Calculated properties

| crystal | space group | method | bulk modulus [GPa] |
|---|---|---|---|
| TaAg2 | Cmcm | PBEsol | 162 |
| RbAgS | P-6m2 | MACE-MPA-0 (machine-learned potential) | 32 |
| ordered Cd0.6Zn0.4Te | Imm2 | PBEsol | 44 |
| Ti3WCN | Imm2 | MACE-MPA-0 (machine-learned potential) | 184 |
| Pd9InSn2 | P-3m1 | HSE06 | 161 |
| Ba2CuAuO4 | C2/m | PBEsol | 81 |
| MnPb4 | Im-3m | MACE-MPA-0 (machine-learned potential) | 32 |
| BaSrCdF6 | Imm2 | PBEsol | 77 |
| Y2Mn4SnSi3 | Amm2 | PBEsol | 127 |
| Ti4WPd3 | P4/mmm | PBEsol | 179 |
| CaAl2Si2 | P6_3/mmc | PET-OMAD-S (machine-learned potential) | 60 |
| LaYAuZn | P4mm | N12 | 66 |
| Fe2CoPd | Cmmm | PET-OMat-S (machine-learned potential) | 154 |
| ordered Sn0.3Si0.7 | I-4m2 | MACE-MPA-0 (machine-learned potential) | 73 |
| BaSrCa2Li | P4/mmm | PBEsol | 13 |
| ordered Ta2Ge0.5Si0.5 | I422 | PBEsol | 222 |
| ZrNiGe2 | P4/nmm | HSE06 | 127 |
| YCuZnAl2 | I4mm | HSE06 | 89 |
| Ti2IrSi3 | P4/mmm | PET-OMat-S (machine-learned potential) | 159 |
| AuAlS2 | Pccm | rVV10 | 29 |
| Ta2Ti2CN | Imm2 | PBEsol | 218 |
| yavapaiite-type BaGeP2O8 | C2/m | PBEsol | 78 |
| ZrFe4Au | F-43m | HSE06 | 135 |
| Ga2PN | Cm | PET-OMAD-S (machine-learned potential) | 111 |